Computed values

[optB88-vdW//rev-vdW-DF2] the reaction Ru(PhEt)(chd)(g) + 5/2 CH3OH(g) → Ru(s) + 7 C2H4(g) + 5/2 CO(g), PhEt: ethylbenzene, chd: 1,3-cyclohexadiene (remark: this method missed its lab check, putting depositions too far uphill): ΔE_rxn (electronic) = 5.11 eV, ΔG at 200 °C with each gas at 1 bar = -0.33 eV, ΔG at 300 °C with each gas at 1 bar = -1.34 eV, ΔG at 400 °C with each gas at 1 bar = -2.33 eV
[LAK on r2SCAN geometries] amorphous GaZnO_x (Ga/Zn = 1/5), Zn atom (bonded to 4 O; 2.73 Å from the defect) at an O vacancy (charge +2; the missing O was bonded to 1 Ga and 2 Zn; nearest metals Ga at 2.4 Å, Zn at 2.7 Å, Zn at 2.7 Å, Zn at 2.7 Å and Zn at 2.8 Å) (remark: such values missed their lab check; a learned potential made the glass): ⁶⁷Zn quadrupolar coupling constant C_Q = -14.1 MHz
[r²SCAN] sapphire (Al2O3), Te replacing O (Te_O), total spin moment of 1 μB in the -1 charge state and 0 μB in the -2 charge state (remark: one charge is never the lowest (negative U); such values missed their lab check): energy released on relaxing charge state -1 from the equilibrium geometry of charge state -2 to its own = 1.81 eV, electron–phonon coupling strength (Huang–Rhys factor) in charge state -1, from the geometry of charge state -2 = 28, 1D effective phonon energy ħΩ, charge -1, -1/-2 CCD = 59 meV, 1D effective phonon energy ħΩ, charge -2, -1/-2 CCD = 62 meV, 0 K emission peak width (FWHM) for capture of a VBM hole by the -2 charge state = 0.86 eV
[r²SCAN] Dy2O3 [Ia-3], vanadium (V, which isn't a vacancy) on Dy's site, on the 24d site with 6 O neighbours at a mean 2.28 Å: number of unpaired electrons outside 4f shells in charge state +2 = 0.0, number of unpaired electrons outside 4f shells in charge state +1 = 1, number of unpaired electrons outside 4f shells in charge state 0 = 2, number of unpaired electrons outside 4f shells in charge state -1 = 3
[r²SCAN] periclase (MgO), N-N pair (N_O–N_O), charge +2, D2h symmetry, atom: the other of the defect's two N, with 1 N and 4 Mg as neighbours: Einstein wavenumber ν̃_E in the stiffest direction with the remaining atoms held fixed = 939 1/cm, Einstein wavenumber along the intermediate principal axis (all other atoms fixed) = 607 1/cm, Einstein wavenumber along the softest principal axis (all other atoms fixed) = 386 1/cm
[r2SCAN with half a core hole] amorphous InZnO_x (In/Zn = 1/1), O atom (neighbours Zn at 1.95 Å (which has 4 O), In at 2.07 Å (5 O), In at 2.13 Å (5 O); 3.56 Å from the defect) at an O vacancy (charge 0; the missing O was bonded to 1 In and 3 Zn; nearest metals In at 1.5 Å, Zn at 1.9 Å, Zn at 2.2 Å, Zn at 2.9 Å and Zn at 3.3 Å), 1 eV broadening, energies calibrated against the measured ZnO peak (remark: such values missed their lab check; a learned potential made the glass): leading-edge position of the O K-edge XAS at σ_abs = 0.25 Mb = 530.80 eV, E_centroid (O K-edge XAS, 528–548 eV) = 538.52 eV, location of the 1st of 3 maxima in the O K-edge absorption cross-section = 533.6 eV, hν at the 2nd of 3 O K-edge absorption maxima = 537.3 eV, photon energy at the 3rd of 3 O K-edge absorption maxima = 546.3 eV
[RPBE] P diffusion along the Σ5 (001) twist grain boundary in fcc Rh (remark: the same calculation in r2SCAN missed its lab check): ΔE_sub of P relative to the most stable P state there = 0.11 eV, energy of the P–vacancy complex on Rh sites above the most stable P configuration there = 0.83 eV, relative energy of the P interstitial or interstitialcy, referenced to the most stable P state there = 0.00 eV
[G0W0@ωB97X-D3(BJ)//ωB97X-D3(BJ)] gaseous GeEt, name: ethylgermanium (remark: not checked against measurements): EB of occupied level 1 (numbered from the HOMO, degenerate levels grouped) = 7.0 eV, EB of occupied level 2 (numbered from the HOMO, degenerate levels grouped) = 9.0 eV, EB of occupied level 3 (numbered from the HOMO, degenerate levels grouped) = 9.3 eV, EB of occupied level 4 (numbered from the HOMO, degenerate levels grouped) = 12.7 eV, EB of occupied level 5 (numbered from the HOMO, degenerate levels grouped) = 13.1 eV, EB of occupied level 6 (numbered from the HOMO, degenerate levels grouped) = 13.8 eV
[r²SCAN] Y on Hf's site near the interface of monoclinic HfO2(001) on amorphous SiO2, site 0.9 Å inside monoclinic HfO2, counted from interface 2, coordinated to 7 O (remark: one site in one model; a metastable level in HSE06; involves a charge at which the stack's own anions bond to each other; the same calculation in HSE06 missed its lab check): ε(+1/0) − E_VBM (monoclinic HfO2) = 0.55 eV
[LAK on r2SCAN geometries] a-InGaZnO4 cooled at a rate of 3 × 10¹² K/s, O atom (neighbours Ga at 1.87 Å (which has 3 O), Ga at 1.94 Å (3 O), Zn at 2.21 Å (4 O), In at 2.34 Å (5 O); 2.79 Å from the defect) at an O vacancy holding one H (charge 0; as H on metal; the missing O was bonded to 1 In and 2 Ga; nearest metals Ga at 1.8 Å, Ga at 2.2 Å, In at 2.4 Å, In at 3.2 Å and In at 3.7 Å) (remark: not checked against measurements; a learned potential made the glass; it may ionize in a larger cell; this form is never the stable one in HSE06): A_iso(¹⁷O) = -69.0 MHz, smallest-magnitude ¹⁷O A-tensor principal component = -60.5 MHz, principal ¹⁷O hyperfine coupling constant of intermediate magnitude = -60.8 MHz, principal ¹⁷O HFCC (largest in magnitude) = -85.6 MHz
[r²SCAN] OsAl [Pm-3m], vacancy-mediated migration of Mn, occupying the Os lattice site, associated with a missing Os atom (remark: not checked against measurements): Eb(solute–vacancy), with Eb > 0 for attraction = 0.09 eV
[ωB97X-D3(BJ)] gas-phase ligand exchange Ti(CH3)2Cp2 + AlCl3 → Ti(CH3)2CpCl + AlCpCl2: length of the newly formed Ti–Cl bond in the first product = 2.23 Å, Mayer bond order of the new Ti-Cl bond in the first product = 1.08, Hirshfeld stockholder charge on the first product's titanium atom = 0.40 e, Al-C distance (new bond, second product) = 2.19 Å, BO_Mayer(Al–C) of the new bond in product 2 = 2.18, q_Hirshfeld(Al) in product 2 = 0.46 e